First-principles data

[r2SCAN] monoclinic Pt2SnSb3 [P2_1, monoclinic], (11-1) face: surface energy = 0.93 J m-2